Simulation summary

Formula	Symmetry	Method	Result	experiment
chromium oxytrifluoride	P41	r²SCAN+U+rVV10	calculated least direct gap 2.11 eV	-
layered perovskite lanthanum dititanate	P21	r²SCAN+U	calculated least direct gap 3.45 eV	optical gap 4.0 eV
Cs5Cd4As2Te2Br3	P4/mmm	DFT-r2SCAN	calculated least direct gap 1.82 eV; calculated band gap with spin-orbit coupling 1.67 eV	-
strontium orthovanadate	R-3	DFT-HSE06	calculated least direct gap 5.50 eV	Sr3V2O8 (rhombohedral, R-3m): optical gap 3.85 eV (fundamental absorption boundary, optical absorption)
HgF2·H2O	P21/m	r²SCAN+rVV10	calculated least direct gap 2.50 eV	-
AlTi2O5F	I4/m	DFT-HSE06	calculated least direct gap 4.10 eV	-
RbLiBa2Th4CO3F12	C2/m	DFT-HSE06	calculated least direct gap 2.96 eV	-
Mg3Mo2O9	Pnma	DFT-HSE06	calculated least direct gap 5.05 eV; calculated band gap with spin-orbit coupling 5.02 eV	-